DFT results

We ran harmonic transition-state theory on r2SCAN+rVV10//rev-vdW-DF2 on the reaction Rh(CH2CHCHCH2)(Cp)* → Rh(Cp)* + CH2CHCHCH2* on Rh(211) precovered with 7.3 CO per nm² (lateral cell area: 1.78 nm²) (remark: the same calculation in rev-vdW-DF2 missed its lab check on clean surfaces' barriers; the saddle has no imaginary mode on a rigid slab; a lower path may have been missed; the slab's lower magnetic state isn't used; may be too fast, as any rise to the separated fragments isn't counted) and found that its log10 of the forward rate constant in s⁻¹ (200 °C) is 11.0, its log10 of the forward rate constant in s⁻¹ (300 °C) is 11.2, its log10 of the forward rate constant in s⁻¹ (400 °C) is 11.4 and its log10 of the reaction probability per collision from the gas (300 °C, if the layer doesn't block it) is 0.0. When the step CH₃CH₂I* → C₂H₅* + I* on COD-precovered Ru(0001) (1.3 COD/nm²) (1.59 nm² cell, cod: 1,5-cyclooctadiene) is calculated with harmonic transition-state theory on rev-vdW-DF2 (remark: this method missed its lab check on clean surfaces' barriers; further bonds break past the saddle), the log10 of the forward rate constant in s⁻¹ (200 °C) is 12.7, the log10 of the forward rate constant in s⁻¹ (300 °C) is 12.7, the log10 of the forward rate constant in s⁻¹ (400 °C) is 12.7 and the log10 of the backward rate constant in s⁻¹ (300 °C, per site at unit coverages) is -0.9.